Calculations on an O atom (bonded to 1 In, 1 Ga and 2 Zn; 2.73 Å from the defect) at an O vacancy with one H 2.9 Å away (charge -1; as H on metal; the missing O was bonded to 1 In, 1 Ga and 2 Zn; the metals nearest to the vacant site are Ga at 1.7 Å, In at 1.9 Å, Zn at 2.2 Å, Zn at 2.3 Å and In at 3.6 Å) in amorphous In-Ga-Zn oxide (In:Ga:Zn = 3:2:1) with r2SCAN meta-GGA (remark: such values missed their lab check; a learned potential made the glass; it may ionize in a larger cell; metals trap two of the electrons, and in HSE06 such forms are almost never as stable as charge +1) yield a ¹⁷O quadrupolar coupling constant C_Q of -3.10 MHz and an asymmetry parameter η of the electric field gradient tensor of 0.45. With HSE06 on r²SCAN geometries, we obtain for an O atom (bonded to 2 In and 2 Zn; 3.65 Å from the defect) at an O vacancy holding two H (charge +2; as one H on metal and a hydroxyl; the missing O was bonded to 2 In and 2 Zn; nearest metals In at 1.9 Å, Zn at 2.1 Å, Zn at 2.2 Å, In at 2.6 Å and Zn at 3.7 Å) in amorphous In-Ga-Zn-O (In:Ga:Zn = 5:1:3) (remark: such values missed their lab check; a learned potential made the glass) a ¹⁷O quadrupolar coupling constant C_Q of 2.58 MHz. Calculations on an O atom (bonded to 1 In and 2 Ga; 3.37 Å from the defect) at interstitial H (charge -1; as H on metal; nearest metals Ga at 1.9 Å, In at 1.9 Å, Ga at 3.0 Å, Ga at 3.2 Å and Ga at 3.3 Å) in amorphous In-Ga-Zn-O (In:Ga:Zn = 2:3:1) with HSE06 on r²SCAN geometries (remark: such values missed their lab check; a learned potential made the glass; usually not the lowest form at this charge) yield a ¹⁷O quadrupolar coupling constant C_Q of 5.68 MHz. Calculations on an O atom (bonded to 4 In; 3.17 Å from the defect) at interstitial H (charge +1; as a hydroxyl; nearest metals In at 2.6 Å, In at 2.7 Å, In at 2.7 Å, In at 3.0 Å and In at 3.1 Å) in amorphous In-Ga-Zn-O (In:Ga:Zn = 4:1:1) with LAK on r²SCAN geometries (remark: such values missed their lab check; a learned potential made the glass) yield a ¹⁷O quadrupolar coupling constant C_Q of 3.04 MHz. With LAK on r²SCAN geometries, we obtain for an O atom (bonded to 2 Ga and 1 Zn; 3.85 Å from the defect) at interstitial H (charge -1; as H on metal; nearest metals Zn at 1.6 Å, Zn at 1.7 Å, Zn at 2.0 Å, Zn at 2.7 Å and Zn at 3.4 Å) in amorphous Ga-Zn oxide (Ga:Zn = 1:2) (remark: such values missed their lab check; a learned potential made the glass; usually not the lowest form at this charge) a ¹⁷O quadrupolar coupling constant C_Q of 5.36 MHz. With LAK on r²SCAN geometries, we obtain for an O atom (bonded to 5 In; 3.68 Å from the defect) at an O vacancy (charge +2; the missing O was bonded to 2 In and 2 Ga; nearest metals Ga at 2.0 Å, Ga at 2.1 Å, In at 2.4 Å, In at 2.5 Å and Ga at 3.2 Å) in amorphous indium-gallium oxide (1:1 In:Ga) (remark: such values missed their lab check; a learned potential made the glass) a ¹⁷O quadrupolar coupling constant C_Q of 2.19 MHz. With r2SCAN meta-GGA, we obtain for an O atom (bonded to 1 In, 1 Ga and 1 Zn; 2.86 Å from the defect) at interstitial H (charge -1; as H on metal; nearest metals Zn at 1.6 Å, In at 1.9 Å, Ga at 3.4 Å, Zn at 3.5 Å and Zn at 3.5 Å) in amorphous In-Ga-Zn-O (In:Ga:Zn = 2:1:2) (remark: such values missed their lab check; a learned potential made the glass; usually not the lowest form at this charge) a ¹⁷O quadrupolar coupling constant C_Q of 4.46 MHz and an asymmetry parameter η of the electric field gradient tensor of 0.87. With LAK on r²SCAN geometries, we obtain for an O atom (bonded to 5 Zn; to 4 Zn without the defect; 3.56 Å from the defect) at an O vacancy (charge +2; the missing O was bonded to 4 Zn; nearest metals Zn at 2.3 Å, Zn at 2.4 Å, Zn at 2.6 Å, Zn at 3.3 Å and Zn at 3.4 Å) in amorphous gallium-zinc oxide (1:5 Ga:Zn) (remark: such values missed their lab check; a learned potential made the glass) a ¹⁷O quadrupolar coupling constant C_Q of 2.30 MHz. Calculations on an O atom (bonded to 1 In and 3 Zn; 3.66 Å from the defect) at an O vacancy holding one H (charge -1; as H on metal; the missing O was bonded to 3 Zn; nearest metals Zn at 1.7 Å, Zn at 1.7 Å, Zn at 2.8 Å, Zn at 3.1 Å and In at 3.1 Å) in amorphous indium-zinc oxide (1:2 In:Zn) with r2SCAN meta-GGA (remark: such values missed their lab check; a learned potential made the glass; it may ionize in a larger cell; metals trap two of the electrons, and in HSE06 such forms are almost never as stable as charge +1; includes a lasting rearrangement of the glass) yield a ¹⁷O quadrupolar coupling constant C_Q of 2.50 MHz and an asymmetry parameter η of the electric field gradient tensor of 0.71. Calculations on an O atom (bonded to 3 In and 1 Ga; to 2 In and 1 Ga without the defect; 3.77 Å from the defect) at interstitial H (charge +1; as a hydroxyl; nearest metals Ga at 2.4 Å, In at 2.6 Å, In at 2.8 Å, In at 2.9 Å and Zn at 3.2 Å) in amorphous In-Ga-Zn oxide (In:Ga:Zn = 10:1:1) with LAK on r²SCAN geometries (remark: such values missed their lab check; a learned potential made the glass; includes a lasting rearrangement of the glass) yield a ¹⁷O quadrupolar coupling constant C_Q of -2.55 MHz. With r2SCAN meta-GGA, we obtain for an O atom (bonded to 2 Ga and 1 Zn at 1.84 to 1.96 Å) in amorphous In-Ga-Zn-O (In:Ga:Zn = 3:1:1) (sample 6, generated by quenching, no defect introduced) (remark: such values missed their lab check; a learned potential made the glass) a ¹⁷O quadrupolar coupling constant C_Q of 6.00 MHz and an asymmetry parameter η of the electric field gradient tensor of 0.35. Calculations on an O atom (bonded to 1 Ga and 2 Zn; 3.42 Å from the defect) at an O vacancy (charge +2; the missing O was bonded to 2 Ga and 1 Zn; nearest metals Zn at 1.9 Å, Ga at 2.5 Å, Ga at 2.8 Å, Ga at 2.8 Å and Ga at 3.2 Å) in amorphous gallium-zinc oxide (2:1 Ga:Zn) with r2SCAN meta-GGA (remark: such values missed their lab check; a learned potential made the glass; the sign means little, as η is near 1) yield a ¹⁷O quadrupolar coupling constant C_Q of 5.04 MHz and an asymmetry parameter η of the electric field gradient tensor of 0.94. With r2SCAN meta-GGA, we obtain for an O atom (bonded to 3 Ga at 1.83 to 1.91 Å) in amorphous In-Ga-Zn-O (In:Ga:Zn = 1:2:1) (sample 7, generated by quenching, no defect introduced) (remark: such values missed their lab check; a learned potential made the glass) a ¹⁷O quadrupolar coupling constant C_Q of 5.75 MHz and an asymmetry parameter η of the electric field gradient tensor of 0.20. Calculations on an O atom (bonded to 1 In and 3 Zn; to 1 In and 2 Zn without the defect; 2.77 Å from the defect) at an O vacancy holding one H (charge -1; as H on metal; the missing O was bonded to 1 In and 3 Zn; nearest metals Zn at 1.9 Å, Zn at 2.1 Å, Zn at 2.1 Å, In at 2.2 Å and Zn at 3.1 Å) in amorphous indium-zinc oxide (1:3 In:Zn) with HSE06 on r²SCAN geometries (remark: such values missed their lab check; a learned potential made the glass; it may ionize in a larger cell; metals trap two of the electrons, and in HSE06 such forms are almost never as stable as charge +1) yield a ¹⁷O quadrupolar coupling constant C_Q of 2.78 MHz. Calculations on an O atom (bonded to 3 Ga; 2.98 Å from the defect) at an O vacancy (charge +2; the missing O was bonded to 4 Ga; nearest metals Ga at 2.2 Å, Ga at 2.3 Å, Ga at 3.1 Å, Ga at 3.1 Å and Ga at 3.1 Å) in amorphous indium-gallium oxide (1:5 In:Ga) with LAK on r²SCAN geometries (remark: such values missed their lab check; a learned potential made the glass; includes a lasting rearrangement of the glass) yield a ¹⁷O quadrupolar coupling constant C_Q of 5.75 MHz. Calculations on an O atom (bonded to 2 Ga and 1 Zn; 3.67 Å from the defect) at interstitial H (charge +1; as a hydroxyl; nearest metals Ga at 2.4 Å, Zn at 2.5 Å, Ga at 2.6 Å, Zn at 3.1 Å and Zn at 3.1 Å) in amorphous gallium-zinc oxide (1:1 Ga:Zn) with r2SCAN meta-GGA (remark: such values missed their lab check; a learned potential made the glass; includes a lasting rearrangement of the glass) yield a ¹⁷O quadrupolar coupling constant C_Q of 5.61 MHz and an asymmetry parameter η of the electric field gradient tensor of 0.42.